Calculated properties

amorphous InGaZnO₄ (a-InGaZnO₄), O atom (bonded to 1 In and 2 Ga; to 1 In and 3 Ga without the defect; 2.06 Å from the defect) at an O vacancy holding two H (charge 0; as two H on metals; the missing O was bonded to 2 Ga and 1 Zn; nearest metals Ga at 1.9 Å, Zn at 2.1 Å, Ga at 2.5 Å, Ga at 3.1 Å and Zn at 3.4 Å)
functional: DFT-r2SCAN
remark: not checked against measurements; a learned potential made the glass; with the core hole its sign may differ
initial-state contribution to the O 1s binding energy shift from the average over O atoms in the defect-free film: 0.14 eV
initial-state O 1s core-level binding energy shift relative to the same atom in the defect-free structure: 0.40 eV

H-terminated Si(100)-(2×1) (one H per dimer atom), surface Si atom (bonded to 3 Si, and to Si of the adsorbate; level with the adsorbate-free surface's top heavy atom) beside the adsorbed product of the step Si-H* + Si(nPr)(OMe)3 → Si-Si(nPr)(OMe)2* + MeOH, areal coverage of 0.85 per square nanometer
functional: r2SCAN ΔSCF on r2SCAN+rVV10 geometries
remark: its lab check passed, but had no case like this; the product may have lower forms
BE(Si 2p3/2) relative to E_vac of the surface prior to adsorption (single-line experimental calibration): 103.81 eV
Si 2p3/2 chemical shift referenced to the substrate's own Si 2p3/2 line: -0.04 eV
ΔBE_initial(Si 2p3/2) vs. substrate peak: -0.17 eV
final-state component of the Si 2p3/2 CLS (referenced to the substrate line): 0.13 eV

SiO2 on Si0.75Ge0.25(001) strained to Si, Si dangling bond (backed by two Si and one Ge, a model of the Pb1 centre) near the interface, 1.0 Å into the Si0.75Ge0.25 from interface 1, total charge 0, reaction: Si• + H2 → Si-H + H
functional: HSE06 + transition-state theory with a kT/h prefactor
remark: one path at one site in one model; this method missed its lab check
log₁₀ of the forward reaction rate (s⁻¹) including zero-point energy at 125 °C: -0.9
log₁₀ of the forward reaction rate (s⁻¹) including zero-point energy at 400 °C: 5.0
log10 k_−1 (k_−1 in s⁻¹, reverse step, ZPE-corrected) at 125 °C: 10.8
log10 k_−1 (k_−1 in s⁻¹, reverse step, ZPE-corrected) at 400 °C: 11.9

gas-phase ion-pair formation e⁻ + Mo(cod)(CO)2 → Mo(CO)2⁻ + cod⁺ + e⁻, cod: 1,5-cyclooctadiene
functional: B2GP-PLYP-D3(BJ)//ωB97X-D3(BJ)
remark: not checked against measurements
minimum energy thermochemically required for the reaction at 0 K: 10.48 eV

clean Ru(0001), HfCl4 adsorbed on a full inhibitor layer of iodoethane (bound by EtI → C2H4* + I* + ½ H2; 2.5 per nm²), less one molecule per cell,, simulation cell cross-section 1.57 nm²
functional: rev-vdW-DF2//r2SCAN+rVV10
remark: not checked against measurements
molecular adsorption energy (negative if bound): -2.29 eV

initially bare W(110), after adsorbing 14.2 O per nm², 0.85 nm² cell
functional: r2SCAN+rVV10
remark: from a provisional projection
ICOHP(O-W), mean for added O bonded to 3 W: -4.10 eV
mean oxygen–tungsten bond order (ICOBI) for added oxygen bound to 3 W: 0.51

gas-phase reaction NI3 → NI2 + I
functional: PBE0-D3(BJ)
R(N-I_LG) in the reactant, LG = leaving group: 2.088 Å
sum of Wiberg-Mayer bond orders to the leaving ligand: 0.94
relaxed force constant of the bond that breaks: 184 N/m
Bader charge of the leaving ligand in the reactant: 0.30 e
electronic dissociation energy to frozen fragments: 118 kJ mol⁻¹

gaseous WH2Cl, name: chlorodihydridotungsten
functional: binary-encounter-Bethe (BEB) theory on Hartree-Fock orbitals with an ωB97M-V threshold
remark: not checked against measurements; Hartree-Fock's electronic state may differ from DFT's
total electron-impact ionization cross section at 70 eV: 9.15 Å²
total electron-impact ionization cross section at 100 eV: 8.74 Å²
total electron-impact ionization cross section at 200 eV: 6.78 Å²
total electron-impact ionization cross section at 500 eV: 3.92 Å²
total electron-impact ionization cross section at 1000 eV: 2.36 Å²

aqueous speciation reaction [Ge(H₂PO₄)(OH)₃(H₂O)] + H₃PO₄ = [Ge(H₂PO₄)₂(OH)₂(H₂O)] + H₂O, ligand, in any protonation state: phosphate
functional: LC-ωPBE-D3(BJ)/SMD//B3LYP-D4 with no outer waters
remark: not checked against measurements, and ωB97M-V/SMD's mean absolute error on binding constants is 8.1 log units
base-10 logarithm of the equilibrium constant at 25 °C: 1.1

the aqueous oxidation of the Si-Si bond of Si(SiH3)2(OH)-SiH3 (a cluster model of silicon) by Cl2, 3 further explicit waters, etchant at 1 mol/L, one-step oxidation
functional: ωB97M-V/C-PCM//B3LYP-D4
remark: this method missed its lab check
complexation free energy at 25 °C (reactant complex minus separated reactants): 18.1 kJ mol⁻¹
Gibbs energy of the transition state relative to the separated reactants (2 Si-Cl bonds form, Si-Si breaks and Cl-Cl breaks, 25 °C): 77.3 kJ/mol
ΔG of the product complex vs. separated reactants (25 °C): -381.4 kJ mol⁻¹

the reaction SiH2F2* → SiHF2* + H* on Ru/Si-terminated CsCl-type RuSi(110)
functional: harmonic transition-state theory on optB88-vdW//rev-vdW-DF2
remark: the same calculation in rev-vdW-DF2 missed its lab check on barriers; it probably has a faster way to split
base-10 logarithm of the forward reaction rate constant in s⁻¹ at 200 °C: 10.2
base-10 logarithm of the forward reaction rate constant in s⁻¹ at 300 °C: 10.8
base-10 logarithm of the forward reaction rate constant in s⁻¹ at 400 °C: 11.2
log10(k_rev/s⁻¹) at 300 °C, per site at unit coverages: 10.1
log10 of the reaction probability per incident gas molecule at 300 °C: 0.0

CoSi in P213, Mg on Co's site
functional: PBEsol + defect scattering theory
remark: not checked against measurements; only the initial slope, as a whole at.% may add far less; may not be converged with the cell's size
Δρ_0/c in the dilute limit: 691 μΩ cm per at.%